DFT results

Formula  Space group  Case  Theory  Remark  Result
titanium disilicide  Cmcm  bound B–vacancy pair, with the vacancy on the Ti site,, 3 Si and 3 Ti around the B atom, Si of the host moved out of lattice position  PBEsol on rescaled r2SCAN geometries  not checked against measurements  binding energy of interstitial B to the vacancy (positive if they attract, without zero-point energy) 0.96 eV; binding energy of interstitial B to the vacancy (positive if they attract, with zero-point energy from r2SCAN) 1.00 eV
amorphous InGaO_x (In/Ga = 1/1)  -  O atom (bonded to 3 In and 1 Ga; 3.15 Å from the defect) at an O vacancy holding two H (charge 0; as two H on metals; the missing O was bonded to 3 In and 1 Ga; nearest metals In at 1.9 Å, In at 2.1 Å, Ga at 2.4 Å, In at 2.5 Å and In at 3.9 Å)  DFT-r2SCAN  not checked against measurements; a learned potential made the glass; with the core hole its sign may differ  initial-state O 1s binding-energy shift (relative to its element's mean in the defect-free film) 0.31 eV; initial-state O 1s binding-energy shift (relative to the same atom without the defect) -0.04 eV
an extra Zr atom in amorphous Si3N4  -  charge 0, mean over cells  DFT-r2SCAN  not checked against measurements; a learned potential made the glass; an electronic state is unsure; the guest binds to a flaw of the glass in some cells; a lower path may be missing  barrier to migrate 10 Å from its lowest site 5.41 eV
anatase TiO$_{2}$:H (I41/amd) with H_O on 0.781% of O sites, 4.6×10²⁰ cm⁻³  -  periodic dopants in the neutral charge state, lattice vectors of the r2SCAN-relaxed undoped host, spin-orbit effects omitted  LAK on r2SCAN geometries  the same calculation in HSE06 missed its lab check  Fermi level above the valence band edge 2.980 eV; optical effective mass of the electrons 0.848 m_e; unscreened plasma energy 0.862 eV
amorphous Ga-Zn oxide (Ga:Zn = 1:5)  -  O atom (bonded to 4 Zn; 2.59 Å from the defect) at interstitial H (charge -1; as H on metal; nearest metals Zn at 1.8 Å, Zn at 1.8 Å, Zn at 2.6 Å, Zn at 2.8 Å and Zn at 2.8 Å)  DFT-r2SCAN  not checked against measurements; a learned potential made the glass; usually not the lowest form at this charge; without the cell's charged background, about 0.2 eV higher per unit of positive charge; with the core hole its sign may differ  initial-state O 1s binding-energy shift (relative to its element's mean in the defect-free film) -0.41 eV; initial-state O 1s binding-energy shift (relative to the same atom without the defect) -0.28 eV
molybdenum  Im-3m  random distribution of Ti on the Mo sublattice, c = 12.0/100 per lattice site  DFT-PBEsol  -  typical distance from Ti to the nearest Ti 2.91 Å; typical distance from Ti to the nearest Mo 2.69 Å; typical distance from Mo to the nearest Mo 2.68 Å
amorphous GaZnO_x (Ga/Zn = 1/1)  -  O atom (bonded to 2 Ga and 1 Zn; 3.53 Å from the defect) at interstitial H (charge +1; as a hydroxyl; nearest metals Ga at 2.4 Å, Zn at 2.6 Å, Zn at 2.6 Å, Ga at 2.6 Å and Zn at 2.7 Å)  LAK on r2SCAN geometries  such values missed their lab check; a learned potential made the glass  quadrupole coupling C_Q of ¹⁷O 4.38 MHz
cubic yttrium(III) oxide  Ia-3  hydrogen-hydrogen pair (H$_{\mathrm{i}}$–H$_{\mathrm{i}}$), charge -1, spin 1/2, about C3 symmetry, nucleus: H with 4 Y at 2.31 Å and 6 O at 2.54 to 2.59 Å, part of the defect, 4.17 Å from the atom with the most spin  DFT-HSE06  this charge is never the stable one  isotropic ¹H hyperfine coupling a 0.54 MHz; axial ¹H hyperfine coupling b (A∥ = a + 2b) 0.86 MHz; net spin on the atom (in its Voronoi cell) 0.000 electrons
decomposition of adsorbed CH$_{2}$NH$_{2}$ to adsorbed CH$_{2}$ and adsorbed NH$_{2}$ on Si/Ti-terminated Ti$_{5}$Si$_{3}$(0001)  -  -  r2SCAN+rVV10//rev-vdW-DF2  not checked against measurements; run without spin, with rev-vdW-DF2's change with spin added; the program warned about an electronic state  reaction energy (each species adsorbed separately) -0.85 eV
baddeleyite (zirconium oxide)  -  hydrogen-tantalum pair (H$_{\mathrm{i}}$–Ta$_{\mathrm{Zr}}$), lowest formation energy configuration for each q  DD-r2SCAN  not checked against measurements  relaxation volume (charge -1, Fermi level at the valence band top) 0.8 Å³; relaxation volume (charge -1, Fermi level at the conduction band bottom) 0.5 Å³
baddeleyite-type hafnium dioxide  -  sulfur-magnesium pair (S$_{\mathrm{O}}$–Mg$_{\mathrm{Hf}}$), lowest formation energy configuration for each q  DFT-HSE06  not checked against measurements  lowest principal value of the elastic dipole (positive if it expands the crystal) (charge -2, Fermi level at the valence band top) -0.4 eV; middle principal value of the elastic dipole (positive if it expands the crystal) (charge -2, Fermi level at the valence band top) 14.7 eV; highest principal value of the elastic dipole (positive if it expands the crystal) (charge -2, Fermi level at the valence band top) 19.6 eV
rutile TiO2  P42/mnm  Ir on Ti's site, charge +2, spin 3/2, about D2h symmetry, nucleus: O with 1 Ir at 1.94 Å and 2 Ti at 2.01 to 2.02 Å, 1.94 Å from the atom with the most spin, mean of 2 alike  PBEsol on HSE06 geometries  -  isotropic ¹⁷O hyperfine coupling a -0.23 MHz; axial ¹⁷O hyperfine coupling b (A∥ = a + 2b) -2.83 MHz; quadrupole coupling eQVzz/h of ¹⁷O -4.97 MHz; net spin on the atom (in its Voronoi cell) 0.107 electrons